r2SCAN meta-GGA predicts that Mn2Ir in P4/mmm has a γ (most stable face and termination) of 1.97 J/m^2 and a work function of the most stable termination of the lowest-energy surface of 4.71 eV.

r2SCAN meta-GGA predicts that Ca4RhZn in No. 216 has a γ (most stable face and termination) of 0.51 J/m^2 and a work function of the most stable termination of the lowest-energy surface of 2.74 eV.

r2SCAN+rVV10 gives La3AlGe3 in Imm2 a γ (most stable face and termination) of 0.98 J/m^2 and a work function of the most stable termination of the lowest-energy surface of 3.38 eV.

r2SCAN+rVV10 gives YB in R-3m a γ (most stable face and termination) of 1.05 J/m^2 and a work function of the most stable termination of the lowest-energy surface of 3.91 eV.

r2SCAN+rVV10 gives Ca2CuGe2 in C2/m a γ (most stable face and termination) of 0.82 J/m^2 and a work function of the most stable termination of the lowest-energy surface of 2.82 eV.

r2SCAN meta-GGA gives LaFeRhSi2 in No. 129 a γ (most stable face and termination) of 0.95 J/m^2.

r2SCAN meta-GGA predicts that YCu9Si2 in No. 141 has a γ (most stable face and termination) of 1.48 J/m^2 and a work function of the most stable termination of the lowest-energy surface of 3.75 eV.

DFT (PBEsol) gives Ba2NbO4 in No. 139 a γ (most stable face and termination) of 0.50 J/m^2.

r2SCAN meta-GGA gives Hf4GaC3 in P63/mmc a γ (most stable face and termination) of 1.95 J/m^2 and a work function of the most stable termination of the lowest-energy surface of 4.50 eV.

r2SCAN meta-GGA gives Ta2Co3Si in No. 194 a γ (most stable face and termination) of 2.58 J/m^2.

r2SCAN meta-GGA predicts that HfRh3B in No. 221 has a γ (most stable face and termination) of 1.80 J/m^2 and a work function of the most stable termination of the lowest-energy surface of 5.46 eV.

r2SCAN meta-GGA gives CuGe2As3 in No. 9 a γ (most stable face and termination) of 0.72 J/m^2 and a work function of the most stable termination of the lowest-energy surface of 4.77 eV.

r2SCAN meta-GGA gives CoSn-type iron monostannide a γ (most stable face and termination) of 0.40 J/m^2 and a work function of the most stable termination of the lowest-energy surface of 4.54 eV.

r2SCAN meta-GGA predicts that Sc2OsAl in No. 123 has a γ (most stable face and termination) of 0.79 J/m^2 and a work function of the most stable termination of the lowest-energy surface of 2.99 eV.

r2SCAN meta-GGA predicts that Zr6RuBi2 in P-62m has a γ (most stable face and termination) of 0.96 J/m^2 and a work function of the most stable termination of the lowest-energy surface of 3.94 eV.

r2SCAN meta-GGA predicts that HfCoAl2 in No. 63 has a γ (most stable face and termination) of 1.88 J/m^2.

r2SCAN meta-GGA predicts that GdMgIn in P-62m has a γ (most stable face and termination) of 1.06 J/m^2.

r2SCAN meta-GGA predicts that Ta2NbRu in No. 225 has a γ (most stable face and termination) of 2.58 J/m^2.